Simulation summary

At the r²SCAN level, monoclinic AgCo4La8 (space group C2/m) shows a Vzz at the Ag nucleus of -19.2 ×10²¹ V/m² and an asymmetry parameter η of the Ag EFG tensor of 0.26. At the r2SCAN+rVV10 level, RbCeTe2 (space group R-3m) shows a net spin moment of 0.00 μB per atom. According to r²SCAN, tetragonal As2Au4Sr (space group P42/mnm) has a plasma frequency ωp of 3.72 eV, a root-mean-square Fermi velocity of 6.15 ×10⁵ m/s, a product of resistivity and mean free path of 23.4 ×10⁻¹⁶ Ω m², a lowest plasma frequency ωp of 3.09 eV, a largest intraband plasma frequency of 4.73 eV and an electrical resistivity times electron mean free path (ρ·λ) for transport along the best axis of 14.7 ×10⁻¹⁶ Ω m². According to r²SCAN, rhombohedral Mo3Ti2V2 (space group R-3m) has a modulus of rigidity of 65.1 GPa, a Young's modulus of elasticity of 174 GPa, a lateral contraction ratio ν of 0.34, a density ρ of 7.53 g/cc, a bulk modulus −V(∂P/∂V) of 176 GPa and an elastic anisotropy (universal index) of 0.33. At the r²SCAN level, cubic OScY3 (space group Pm-3m) shows an ε″ (interband, 0.5 eV) of 49, an ε″ (interband, 0.75 eV) of 35, an ε″ (interband, 1 eV) of 30, an ε″ (interband, 1.25 eV) of 23, an ε″ (interband, 1.5 eV) of 17 and an ε″ (interband, 2 eV) of 15. According to r2SCAN+rVV10, Sr2LaGaSe5 (space group Cmc21) has a bulk modulus K of 42 GPa. According to r2SCAN+U+rVV10, trigonal Cl6CrCsSr (space group P312) has an ab-plane effective electron mass of 19 m_e and a c-axis electron effective mass of 13 m_e. At the r²SCAN level, Ca2Pd6B (space group Fm-3m) shows an ε″ (interband, 3 eV) of 13 and an ε″ (interband, 5 eV) of 5.6. At the r²SCAN level, FeSeS (space group Pmn21) shows an electron effective mass m* of 1.60 m_e. At the r2SCAN+rVV10 level, trigonal ordered LaGaBr0.5Cl0.5 (space group P3m1) shows a volume of 28.1 Å³ per atom. According to r2SCAN+U, monoclinic Fe3MgO13P3 (space group P21/m) has a μ_0M_s of 0.25 T. According to r²SCAN, orthorhombic IrSiY (space group Pnma) has a reflectivity at 450 nm of 41 %, a reflectivity at 550 nm of 41 %, a reflectivity at 633 nm of 41 % and a reflectivity at 650 nm of 41 %.